DFT results

We ran DD-RSH-CAM on a F substitutional on Se (F<sub>Se</sub>) in monoclinic BiSe<sub>2</sub> (C2/m, #12) (Wyck. 4i, x/a = 0.35, y/b = 0, z/c = 0.39) and found that its transition level above valence band (+1/0) is 1.06 eV and its transition level below conduction band (+1/0) is 0.00 eV.

We ran r²SCAN with HSE06 band edges on a Mg substitutional on Hf (Mg<sub>Hf</sub>) in monoclinic HfO<sub>2</sub> (remark: further charges may be stable) and found that its transition level above valence band (-1/-2) is 1.31 eV and its transition level below conduction band (-1/-2) is 4.37 eV.